We ran PBEsol on the (10-10) surface of 2H-copper gallium oxide [No. 194] (film thickness 10.2 Å) and found that its electron affinity χ is 4.20 eV.